Simulation summary

Formula	Theory	Remark	Static relative permittivity
amorphous 79.8SiO2·16.6MgO·3.6B2O3	DFT (r2SCAN)	a learned potential made the glass	4.72
a-Si22Te50S28	DFT (r2SCAN)	a learned potential made the glass	10.9
a-Ge20Te30Se50	DFT (r2SCAN)	a learned potential made the glass	14.2
amorphous 71SiO2·29B2O3	DFT (r2SCAN)	a learned potential made the glass	3.78
a-Si15Se62S23	DFT (r2SCAN)	a learned potential made the glass	6.25
a-Ge40As25Te5Se30	DFT (r2SCAN)	a learned potential made the glass	18.5
a-Ge26Si29Se45	DFT (r2SCAN)	a learned potential made the glass	13.0
a-Ge30Te45Se25	DFT (r2SCAN)	a learned potential made the glass	18.2
amorphous 60SiO2·11.1La2O3·22.2TiO2·6.7SrO	DFT (r2SCAN)	a learned potential made the glass	11.2
a-Ge31Te57Se12	DFT (r2SCAN)	a learned potential made the glass	21.9
amorphous 88.9SnO2·11.1In2O3	DFT (r2SCAN)	a learned potential made the glass	14.3
amorphous Si89Y6Al5 oxynitride with 30% N	DFT (r2SCAN)	a learned potential made the glass	6.24